First-principles data

We ran r2SCAN on Th2PbC in P63/mmc, no. 194 and found that its density is 11.06 g/cm³, its energy above competing phases is 16 meV/atom, its cohesive energy is 6.07 eV/atom and its states at Fermi level is 0.53 per eV per atom.
We ran r2SCAN on MnFeAl4 in P4/mmm and found that its density is 4.54 g/cm³, its energy above competing phases is 35 meV/atom, its cohesive energy is 3.93 eV/atom and its states at Fermi level is 0.21 per eV per atom.